Task: estimate the HISS result for a regular Si-Si bond with added S near the interface of SiO2 on Si0.5Ge0.5(001) strained to Si (1.6 Å into the Si0.5Ge0.5 from interface 1) (remark: one site in one model; not checked against measurements).
Answer: passivation reaction energy (negative if exothermic) exchanging atoms with orthorhombic S8 (Fermi level at mid-gap of Si0.5Ge0.5) -0.83 eV and passivation reaction energy (negative if exothermic) from H2S, releasing H2 (Fermi level at mid-gap of Si0.5Ge0.5) -0.33 eV